Simulation summary

Task: estimate the HSE06 ΔSCF on r2SCAN+rVV10 geometries result for an O atom (bonded to C, and to Ga of the surface) of intact adsorbed CO2 on non-crystalline InGaZnO4 carrying 6.9 OH per nm² of surface (adsorption density 0.86 nm⁻²) (remark: not checked against measurements; one small patch, and a learned potential made the glass; the surface is metastable, as it has a lower form; at best metastable, as a reacted form is lower; a bond of the surface opens).
Answer: chemical shift ΔEb of the oxygen 1s binding energy relative to oxygen bonded to carbon in CO2 vapour -4.65 eV

Task: estimate the PBEsol ΔSCF on HSE06 geometries result for an O atom (bonded to 3 Hf at 2.03 to 2.29 Å; 2.2 Å into the amorphous HfO2 from the interface) in a stack of HfO2 film on the In-terminated InP(001) substrate (remark: atoms' shifts narrowly missed their lab check; one small model of the interface).
Answer: O 1s chemical shift from the average binding energy in the bulk-like region of the amorphous HfO2 -0.17 eV, initial-state component of the oxygen 1s chemical shift from the mean peak position inside the amorphous HfO2 -0.06 eV and core-hole screening contribution to the O 1s shift with respect to the average line in the interior of the amorphous HfO2 -0.11 eV

Task: estimate the PBEsol ΔSCF on HSE06 geometries result for an O atom (bonded to 1 Zn at 1.94 Å, 1 Hf at 2.09 Å and 1 In at 2.22 Å; 1.5 Å into the amorphous In3GaZn2O8 from the interface) in a stack of amorphous In3GaZn2O8 with an amorphous HfO2 overlayer (remark: atoms' shifts narrowly missed their lab check; one small model of the interface).
Answer: O 1s chemical shift from the average binding energy in the bulk-like region of the amorphous In3GaZn2O8 -0.51 eV, initial-state component of the oxygen 1s chemical shift from the mean peak position inside the amorphous In3GaZn2O8 -0.43 eV and core-hole screening contribution to the O 1s shift with respect to the average line in the interior of the amorphous In3GaZn2O8 -0.08 eV

Task: estimate the PBEsol ΔSCF on r2SCAN geometries result for an O atom (bonded to 3 Hf at 2.04 to 2.13 Å; 2.6 Å from the defect's centre; 4.3 Å into the monoclinic HfO2(010) from the electrode's outer plane) at F on O's site (2.1 Å into the monoclinic HfO2(010) from the electrode's outer plane) in a stack of monoclinic HfO2(010) between TiN(001) electrodes (remark: atoms' shifts narrowly missed their lab check; one small model of the interface; the stack has a lower, rebuilt form; includes a wider rearrangement of the stack; atoms move off their sites).
Answer: O 1s chemical shift relative to the same atom in the absence of the defect 1.18 eV, initial-state contribution to the O 1s core-level shift relative to the same atom without the defect 1.12 eV and final-state component of the O 1s CLS vs. the same atom in the defect-free cell 0.06 eV

Task: estimate the r2SCAN ΔSCF on HSE06 geometries result for an O atom (bonded to 1 Si at 1.65 Å and 2 Hf at 2.11 to 2.37 Å; 1.6 Å from the defect's centre; 0.1 Å into the amorphous SiO2 from the interface) at an O vacancy with added 2 H (charge +2; 0.1 Å into the monoclinic HfO2 from the interface) in a stack of m-HfO2(001) on a-SiO2 (remark: atoms' shifts narrowly missed their lab check; one small model of the interface; includes this model's interface dipole).
Answer: shift in the oxygen 1s binding energy from its average in the interior of the monoclinic HfO2 in the structure without the defect 1.87 eV

Q: What does LAK ΔSCF on r2SCAN geometries give for an added O atom (bonded to 5 W at 1.96 to 2.32 Å; 3.5 Å into the electrode from the electrode's outer plane) at interstitial O (3.5 Å into the electrode from the electrode's outer plane) in a stack of W(110)/m-HfO2(010)/W(110) stack with 5.6 extra O atoms per nm² (remark: atoms' shifts narrowly missed their lab check; one small model of the interface; the shift's zero is unsure by a few tenths of an eV; includes this model's interface dipole)?
A: The O 1s BE shift (zero at the mean line of defect-free monoclinic HfO2(010), 3–5.5 Å from the metal) is 1.00 eV.

Task: estimate the HSE06 ΔSCF on r2SCAN geometries result for an O atom (neighbours Zn at 2.02 Å (which has 4 O), Zn at 2.04 Å (4 O), In at 2.18 Å (5 O), In at 2.21 Å (6 O)) in amorphous oxide with a metal composition of In:Ga:Zn = 5:1:3 (pristine structure from quench run 3) (remark: not checked against measurements; a learned potential made the glass).
Answer: O 1s binding energy relative to the average for oxygen in the defect-free film 0.19 eV

Q: What does HSE06 ΔSCF on r2SCAN geometries give for Y on Zr's site next to interstitial H in HfZrO4 (space group Pc) (polar orthorhombic phase, Hf and Zr in alternate (001) planes, charge 0, atom: O with 1 H at 0.98 Å, 2 Hf at 2.14 to 2.22 Å and 1 Y at 2.41 Å, 1.0 Å from the defect) (remark: such values missed their lab check)?
A: The ΔEB(O 1s) relative to the same site in the perfect lattice is 2.38 eV and the ΔEB(O 1s) relative to the perfect-crystal O site average is 2.14 eV.